## Mg2C3 (magnesium sesquicarbide) (space group Pnnm), Y_Mg defect, substitution level 1/16
LDA results
theoretical largest eigenvalue gap in the neighborhood of the Fermi level: 1.362 eV
theoretical E_LUMO − E_HOMO: 0.000 eV

## Cu7Pd2 (space group P-31m), (0001) face, 12.5 Å thin film
r²SCAN results
density of electronic states g(E) within roughly 0.2 eV on either side of the Fermi level: 0.325 states/eV per atom

## Al2NbTa2 (space group P4/mbm)
r²SCAN results
V/N: 16.9 A^3/atom

## SbS2 (space group C2/m), freestanding sheet, 2 layers thick
LDA results
remark: doubtful
ionization potential (IP): 5.36 eV

## Ga2La5 (space group Ibam)
GGA-PBEsol results
density of electronic states g(E) within roughly 0.4 eV on either side of the Fermi level: 1.164 states/eV per atom

## NiTiMg (space group P4/nmm)
EAM (force field) results
remark: without LO-TO splitting
highest optical phonon frequency at Γ: 271 cm^-1

## Sc2SiSe (space group Cmcm), (010) face, 10.4 Å thin film
GGA-PBEsol results
work function: 3.60 eV

## Ti4Ca4O11 (space group Pm), neutral Va_Ti defect (5-fold site), 38-site supercell, all Δμ = 0 relative to the elemental phases
PET-OMat-S (machine-learned potential) results
defect formation enthalpy ΔHf: 3.29 eV

## CaYPt2 (space group P4/mmm), neutral Ca-on-Y antisite, 32-atom cell
r²SCAN results
average outward displacement of the defect's nearest neighbors: 0.066 angstrom
maximum host-atom displacement Δr_max: 0.067 angstrom

## Al4In2P5As (space group P3m1)
r²SCAN results
E_form: -0.57 eV/atom

## BaMnP2Se8 (space group P-3), (10-10) surface, 10.5 Å film
GGA-PBEsol results
theoretical energy gap: 0.33 eV

## Mg2PbMnO6 (space group R3), In substituting for Mg (site 1 of 2), 1 in 8
r2SCAN+rVV10 results
remark: doubtful: the moment doesn't fit the electron count, so bands are partly filled on this k-mesh
net spin magnetisation per cell: 12.33 μB
maximum site-projected spin moment: 2.755 μB

## Mn2Na3SbO6 (space group C2/m), neutral Va_Mn defect, 48-atom simulation cell
HSE06 results
average outward displacement of the defect's nearest neighbors: 0.201 angstrom
maximum host-atom displacement Δr_max: 0.339 angstrom

## HgZrS2 (space group R-3m), (11-20) face, 5.4 Å thin film
SG4 results
remark: doubtful: it includes the strain energy of another functional's geometry
γ_surf: 0.66 J/m²

## Sn2FeMn3F12 (space group C2)
HISS results
maximum site-projected spin moment: 4.463 μB

## LiLa2ReO6 (space group P21/c), (010) surface, 5.7 Å film
r2SCAN+rVV10 results
EA: 3.30 eV

## Na2KCsTe2 (space group P21/m)
HSE06 results
theoretical energy gap: 2.73 eV

## Bi8Sr5Ba3O20 (space group Pm)
MACE-MPA-0 (machine-learned potential) results
mixing enthalpy with respect to Pnma Sr2Bi2O5 and Pnma Ba2Bi2O5: 0.126 meV atom⁻¹

## VAgK2S4 (space group Fddd), (010) face, 16.1 Å thin film
HISS results
theoretical minimum vertical band gap: 2.243 eV

## AlZn2Pd5 (space group I4/mmm), (100) face, 4.0 Å thin film
r²SCAN results
work function: 4.58 eV

## NiRb3O2, (100)-cut slab, thickness: approx. 9 Å
GGA-PBEsol results
remark: doubtful
magnetic moment per atom: 0.17 μB/atom

## Ni3Mo (space group P63/mmc), (10-10) face, 4.3 Å thin film
LDA results
work function: 4.92 eV

## kagome-staircase nickel orthovanadate, Zn_V defect, substitution level 1/4
r²SCAN results
net spin magnetisation per cell: 9 μB
maximum site-projected spin moment: 1.586 μB

## InGa5Sb3BiAs2 (space group Pm)
BEEF-vdW results
remark: doubtful: it includes the strain energy of another functional's geometry
mixing enthalpy with respect to Pmm2 InGa5Sb3As3 and Pmm2 InGa5Sb3Bi3: 6.899 meV atom⁻¹